Simulation summary

Compound & Symmetry & System & Functional & Remark & Result \\
\hline
BaPPd & I4$_{1}$md & - & r²SCAN+SOC & - & density of electronic states g(E) within roughly 0.2 eV on either side of the Fermi level 0.575 states/eV per atom \\
Cu$_{2}$F$_{2}$H$_{3}$KO$_{8}$P$_{2}$ & C2/m & - & MS-PBEl & - & highest spin moment of any atom 0.734 μ_B \\
C$_{2}$NZr$_{3}$ & P$\bar{3}$m1 & (10$\bar{1}$0) surface plane, 8.5-Å-thick slab & DFT-PBEsol & - & work function 4.03 eV \\
BeZn2Se2Te & P3m1 & (11-20) surface, 8.0 Å film & DFT-r2SCAN & - & surface energy 0.41 J m⁻² \\
MoN$_{5}$Ta$_{2}$W$_{2}$ & P$\bar{6}$m2 & neutral Mo vacancy, 40-atom supercell & HSE03 & - & density of electronic states g(E) within roughly 0.4 eV on either side of the Fermi level 0.260 states/eV per atom \\
BIr & Pnma & (100) surface plane, 11.5-Å-thick slab & DFT (LDA) & - & work function 4.93 eV \\
tetragonal Cd4SSeTe2 & I-42m, No. 121 & As(Se) defect, 1/4 substitution & EV93 & - & net spin magnetic moment per cell 0.997 μ_B; highest spin moment of any atom 0.254 μ_B \\
CuGeO$_{3}$ & P2$_{1}$/c & (010) surface plane, 6.8-Å-thick slab & DFT-HSE06 & - & avg. NN distance r$_{NN}$ 1.747 Å; extent of the slab's atomic coordinates along the surface normal 6.400 Å; shortest interatomic distance 1.686 Å \\
Co$_{7}$Ni & Fm$\bar{3}$m & - & DFT-PBEsol & - & incompressibility 236 GPa \\
AlAu$_{2}$Zr & Fm$\bar{3}$m & Nb-for-Zr substitution, 1 out of 8 & DFT-r2SCAN & - & density of electronic states g(E) within roughly 0.4 eV on either side of the Fermi level 0.389 states/eV per atom \\
Ta2W3MoN6 & Cm & neutral N vacancy (next to 1 Ta and 5 W), 36-atom cell, from the pure elements & MACE-MPA-0 (machine-learned potential) & - & formation enthalpy 1.67 eV \\
Cu$_{2}$GdIn & - & slab model of the (110) surface, ~9 Å thick, outermost Gd replaced by Lu & DFT-r2SCAN & - & highest spin moment of any atom 7.162 μ_B \\
Ca$_{2}$MnSe$_{4}$Sn & P2/m & neutral Se vacancy (next to 3 Ca, 1 Mn and 2 Sn), 32 atoms per supercell, pure elements as reference & DFT-HSE06 & - & formation enthalpy 3.40 eV \\
Fr4AuBr3 & Cmmm & Zn substituting for Au, 1 in 4 & DFT-PBEsol & - & substitution energy 1.65 eV \\
MnPd$_{6}$Ti & P4/mmm & neutral Ti vacancy, 32-atom supercell & PBEsol+DMFT & - & largest screened d-shell local moment in the paramagnetic phase 4.140 μ_B; highest instantaneous on-site magnetic moment of the d electrons 4.215 μ_B \\
Al$_{3}$As$_{8}$Ga$_{4}$In & Pm & Fe-for-Ga substitution (site 4 of 4), 1 out of 16 & DFT-HSE06 & doubtful: it includes the strain energy of another functional's geometry & substitution energy 1.35 eV \\
Au$_{4}$Cu$_{2}$Zn$_{3}$ & C2/m & (010) surface plane, 7.6-Å-thick slab & vdW-DF3-opt1 & doubtful: it includes the strain energy of another functional's geometry & surface energy 1.40 J m⁻² \\
Hf$_{5}$Te$_{8}$ & C2/m & - & DFT-r2SCAN & - & unit-cell edge length a 13.32 Å; unit-cell parameter b 8.089 Å; c 9.603 Å \\
TiRh7 & Fm-3m & neutral Ti vacancy, 32-atom cell & DFT-HSE06 & - & density of electronic states g(E) within roughly 0.4 eV on either side of the Fermi level 0.759 states/eV per atom \\
AgAl$_{4}$Co$_{2}$ & R3m & (11$\bar{2}$0) surface plane, 5.6-Å-thick slab & WC & - & work function 4.04 eV \\
CrP$_{8}$Ti & C2 & - & DFT-PBEsol & - & density of electronic states g(E) within roughly 0.4 eV on either side of the Fermi level 0.402 states/eV per atom; spin polarization ratio near the Fermi energy -7.62 %; highest spin moment of any atom 0.300 μ_B; E$_{mix}$ (ref. CrP$_{4}$ and TiP$_{4}$, both C2/c) 12.32 meV atom⁻¹ \\
Mg3ZrPt2 & Pmc21 & - & DFT-PBEsol & without LO-TO splitting & top zone-centre optical mode 311 cm^-1 \\
SnSe5 & C2/m & - & MGGAC & - & computed maximum gap around the Fermi energy 0.851 eV; computed energy gap between occupied and unoccupied states 0.851 eV \\
YIn2N3 & Immm & - & M08-HX & - & computed energy gap 4.18 eV \\
BeBr$_{3}$Cs & C2/m & Se-for-Br substitution (5-fold site), 1 out of 24 & WC & doubtful: it includes the strain energy of another functional's geometry & substitution energy 2.66 eV \\
Cl$_{6}$HfRb$_{2}$ & - & slab model of the (10$\bar{1}$1) surface, ~12 Å thick ({111} of the parent cubic lattice) & DFT-PBEsol & - & ionization potential (IP) 6.89 eV \\
AlAuHf & P6$_{3}$/mmc & (11$\bar{2}$0) surface plane, 4.4-Å-thick slab & DFT (LDA) & doubtful: it includes the strain energy of another functional's geometry & surface energy 1.96 J m⁻² \\
Fe$_{2}$Pb$_{3}$V & Cmmm & - & DFT-PBEsol & - & volume 19.6 Å^3/atom \\
La$_{5}$PtZn$_{4}$ & P4/mmm & (110) surface plane, 7.8-Å-thick slab & r²SCAN+SOC & - & computed energy gap 0.00 eV \\
Ga$_{2}$NbV$_{2}$ & C2/m & (001) surface plane, 14.5-Å-thick slab & HSE03 & doubtful: it includes the strain energy of another functional's geometry & surface energy 2.65 J m⁻² \\
Pt$_{4}$Sr$_{3}$Y$_{2}$ & C2/m & - & DFT-PBEsol & - & volume 26.6 Å^3/atom \\
Ge$_{2}$TiZr$_{2}$ & P4/mbm & - & DFT-PBEsol & - & incompressibility 139 GPa \\